HSE06 run on Al₃AsSb₂ (11-20) in No. 156, t_film = 10.6 Å finished: ionization potential = 5.40 eV
PBEsol+D3 run on InGaSSe, sheet finished: ionization potential = 5.93 eV